Computed values

Task: estimate the GGA-PBEsol result for CaRh₂P₂ (I4/mmm, #139) (r²SCAN geometry).
Answer: product ρλ of resistivity and mean free path (constant mean free path, along a) 28.5 ×10⁻¹⁶ Ω m², product ρλ of resistivity and mean free path (constant mean free path, along c) 12.6 ×10⁻¹⁶ Ω m² and product ρλ of resistivity and mean free path (constant mean free path, from the conductivity's mean over directions) 20.0 ×10⁻¹⁶ Ω m²

Task: estimate the TASK result for L12 TiIr3 (Pm-3m) (remark: not checked against measurements).
Answer: product ρλ of resistivity and mean free path (constant mean free path) 8.01 ×10⁻¹⁶ Ω m²

Task: estimate the HSE06 hybrid DFT result for L12 ScPd₃ (remark: not checked against measurements).
Answer: product ρλ of resistivity and mean free path (constant mean free path) 15.0 ×10⁻¹⁶ Ω m²

Task: estimate the r2SCAN meta-GGA result for Ba₂PdP₃ (P2₁/c, #14) (r2SCAN-optimized geometry with lattice parameters a < b < c) (remark: without dispersion, so weakly bound layers or chains may lie too far apart).
Answer: product ρλ of resistivity and mean free path (constant mean free path, from the conductivity's mean over directions) 47.7 ×10⁻¹⁶ Ω m²

Q: What does HSE06 hybrid DFT give for L10 PtCd (remark: not checked against measurements)?
A: The product ρλ of resistivity and mean free path (constant mean free path, along a) is 14.0 ×10⁻¹⁶ Ω m², the product ρλ of resistivity and mean free path (constant mean free path, along c) is 9.08 ×10⁻¹⁶ Ω m² and the product ρλ of resistivity and mean free path (constant mean free path, averaged over directions) is 11.8 ×10⁻¹⁶ Ω m².

Q: What does TASK give for ZrCo₂Si₂ (I4/mmm, #139) (remark: not checked against measurements)?
A: The product ρλ of resistivity and mean free path (constant mean free path, along a) is 16.9 ×10⁻¹⁶ Ω m², the product ρλ of resistivity and mean free path (constant mean free path, along c) is 8.66 ×10⁻¹⁶ Ω m² and the product ρλ of resistivity and mean free path (constant mean free path, averaged over directions) is 12.8 ×10⁻¹⁶ Ω m².

Q: What does GGA-PBEsol give for CaCu5-type LaCu₅ (remark: not checked against measurements; the phonons aren't converged)?
A: The product ρλ of resistivity and mean free path (constant mean free path, along a) is 13.7 ×10⁻¹⁶ Ω m², the product ρλ of resistivity and mean free path (constant mean free path, along c) is 6.73 ×10⁻¹⁶ Ω m² and the product ρλ of resistivity and mean free path (constant mean free path, averaged over directions) is 10.2 ×10⁻¹⁶ Ω m².

Task: estimate the LAK result for half-Heusler MgPtSb (F4̄3m, #216) (remark: not checked against measurements).
Answer: product ρλ of resistivity and mean free path (constant mean free path) 11.5 ×10⁻¹⁶ Ω m²

Q: What does GGA-PBEsol give for ZrGeTe (P4/nmm, #129) (r²SCAN geometry)?
A: The product ρλ of resistivity and mean free path (constant mean free path, along a) is 22.6 ×10⁻¹⁶ Ω m², the product ρλ of resistivity and mean free path (constant mean free path, along c) is 145 ×10⁻¹⁶ Ω m² and the product ρλ of resistivity and mean free path (constant mean free path, from the conductivity's mean over directions) is 31.5 ×10⁻¹⁶ Ω m².

Q: What does HSE06 hybrid DFT give for NbSiAs (P4/nmm, #129) (r²SCAN geometry)?
A: The product ρλ of resistivity and mean free path (constant mean free path, along a) is 45.6 ×10⁻¹⁶ Ω m², the product ρλ of resistivity and mean free path (constant mean free path, along c) is 53.8 ×10⁻¹⁶ Ω m² and the product ρλ of resistivity and mean free path (constant mean free path, from the conductivity's mean over directions) is 48.0 ×10⁻¹⁶ Ω m².

Q: What does r2SCAN meta-GGA give for Li2IrIn (F-43m) (r2SCAN structure)?
A: The product ρλ of resistivity and mean free path (constant mean free path) is 11.5 ×10⁻¹⁶ Ω m².

Task: estimate the HSE06 hybrid DFT result for Ni3Sn-type La₃Al (P6₃/mmc, #194) (r²SCAN geometry).
Answer: product ρλ of resistivity and mean free path (constant mean free path, along a) 13.4 ×10⁻¹⁶ Ω m², product ρλ of resistivity and mean free path (constant mean free path, along c) 21.0 ×10⁻¹⁶ Ω m² and product ρλ of resistivity and mean free path (constant mean free path, from the conductivity's mean over directions) 15.3 ×10⁻¹⁶ Ω m²

Q: What does LAK give for Zr₂Ga₃ (Fdd2, #43) (crystal structure from r2SCAN, cell edges c, a, b in order of increasing length)?
A: The product ρλ of resistivity and mean free path (constant mean free path, along a) is 22.5 ×10⁻¹⁶ Ω m², the product ρλ of resistivity and mean free path (constant mean free path, along b) is 26.3 ×10⁻¹⁶ Ω m², the product ρλ of resistivity and mean free path (constant mean free path, along c) is 13.8 ×10⁻¹⁶ Ω m² and the product ρλ of resistivity and mean free path (constant mean free path, from the conductivity's mean over directions) is 19.3 ×10⁻¹⁶ Ω m².

Q: What does r2SCAN meta-GGA give for LuCoC₂ (Amm2, #38) (r2SCAN-optimized geometry with lattice parameters a < b < c)?
A: The product ρλ of resistivity and mean free path (constant mean free path, along a) is 13.5 ×10⁻¹⁶ Ω m², the product ρλ of resistivity and mean free path (constant mean free path, along b) is 32.1 ×10⁻¹⁶ Ω m², the product ρλ of resistivity and mean free path (constant mean free path, along c) is 26.9 ×10⁻¹⁶ Ω m² and the product ρλ of resistivity and mean free path (constant mean free path, from the conductivity's mean over directions) is 21.1 ×10⁻¹⁶ Ω m².

Q: What does r2SCAN meta-GGA give for Chevrel LiMo₆Se₈ (r²SCAN geometry)?
A: The product ρλ of resistivity and mean free path (constant mean free path, along a) is 42.1 ×10⁻¹⁶ Ω m², the product ρλ of resistivity and mean free path (constant mean free path, along c) is 46.1 ×10⁻¹⁶ Ω m² and the product ρλ of resistivity and mean free path (constant mean free path, from the conductivity's mean over directions) is 43.3 ×10⁻¹⁶ Ω m².

Task: estimate the r2SCAN meta-GGA result for LiLaGe₂ (Pnma, #62) (r²SCAN geometry, b < a < c setting).
Answer: product ρλ of resistivity and mean free path (constant mean free path, along a) 58.2 ×10⁻¹⁶ Ω m², product ρλ of resistivity and mean free path (constant mean free path, along b) 29.7 ×10⁻¹⁶ Ω m², product ρλ of resistivity and mean free path (constant mean free path, along c) 70.6 ×10⁻¹⁶ Ω m² and product ρλ of resistivity and mean free path (constant mean free path, from the conductivity's mean over directions) 46.2 ×10⁻¹⁶ Ω m²

Q: What does LAK give for CaNi₂P₂ (I4/mmm, #139) (remark: not checked against measurements)?
A: The product ρλ of resistivity and mean free path (constant mean free path, along a) is 13.7 ×10⁻¹⁶ Ω m², the product ρλ of resistivity and mean free path (constant mean free path, along c) is 10.2 ×10⁻¹⁶ Ω m² and the product ρλ of resistivity and mean free path (constant mean free path, averaged over directions) is 12.3 ×10⁻¹⁶ Ω m².

Task: estimate the LAK result for iridium ditelluride (P3̄m1, #164) (r²SCAN geometry) (remark: without dispersion, so weakly bound layers or chains may lie too far apart).
Answer: product ρλ of resistivity and mean free path (constant mean free path, along a) 11.8 ×10⁻¹⁶ Ω m², product ρλ of resistivity and mean free path (constant mean free path, along c) 24.2 ×10⁻¹⁶ Ω m² and product ρλ of resistivity and mean free path (constant mean free path, from the conductivity's mean over directions) 14.2 ×10⁻¹⁶ Ω m²

Q: What does RPBE give for Au₂InGa₂ (P6₃/mmc, #194) (remark: not checked against measurements)?
A: The product ρλ of resistivity and mean free path (constant mean free path, along a) is 11.0 ×10⁻¹⁶ Ω m², the product ρλ of resistivity and mean free path (constant mean free path, along c) is 15.2 ×10⁻¹⁶ Ω m² and the product ρλ of resistivity and mean free path (constant mean free path, averaged over directions) is 12.1 ×10⁻¹⁶ Ω m².

Task: estimate the GGA-PBEsol result for Ti2PbC (P63/mmc) (remark: not checked against measurements).
Answer: product ρλ of resistivity and mean free path (constant mean free path, along a) 9.77 ×10⁻¹⁶ Ω m², product ρλ of resistivity and mean free path (constant mean free path, along c) 32.3 ×10⁻¹⁶ Ω m² and product ρλ of resistivity and mean free path (constant mean free path, averaged over directions) 12.7 ×10⁻¹⁶ Ω m²

Task: estimate the r2SCAN meta-GGA result for Li4La3Ge4 (Immm) (r2SCAN structure, axes a < b < c).
Answer: product ρλ of resistivity and mean free path (constant mean free path, along a) 23.2 ×10⁻¹⁶ Ω m², product ρλ of resistivity and mean free path (constant mean free path, along b) 59.1 ×10⁻¹⁶ Ω m², product ρλ of resistivity and mean free path (constant mean free path, along c) 40.2 ×10⁻¹⁶ Ω m² and product ρλ of resistivity and mean free path (constant mean free path, from the conductivity's mean over directions) 35.3 ×10⁻¹⁶ Ω m²

Q: What does GGA-PBEsol give for CaPdPb (Pnma, #62) (r²SCAN geometry, b < a < c setting)?
A: The product ρλ of resistivity and mean free path (constant mean free path, along a) is 22.7 ×10⁻¹⁶ Ω m², the product ρλ of resistivity and mean free path (constant mean free path, along b) is 19.2 ×10⁻¹⁶ Ω m², the product ρλ of resistivity and mean free path (constant mean free path, along c) is 17.0 ×10⁻¹⁶ Ω m² and the product ρλ of resistivity and mean free path (constant mean free path, from the conductivity's mean over directions) is 19.3 ×10⁻¹⁶ Ω m².

Task: estimate the r2SCAN with spin–orbit coupling result for CsCl-type RhIn (Pm3̄m, #221) (r²SCAN geometry) (remark: the lattice has imaginary phonons at 295 K in one or more functionals).
Answer: product ρλ of resistivity and mean free path (constant mean free path) 13.4 ×10⁻¹⁶ Ω m²

Q: What does LAK give for shandite-type Rh₃Pb₂S₂ (r²SCAN geometry)?
A: The product ρλ of resistivity and mean free path (constant mean free path, along a) is 21.9 ×10⁻¹⁶ Ω m², the product ρλ of resistivity and mean free path (constant mean free path, along c) is 29.3 ×10⁻¹⁶ Ω m² and the product ρλ of resistivity and mean free path (constant mean free path, from the conductivity's mean over directions) is 23.9 ×10⁻¹⁶ Ω m².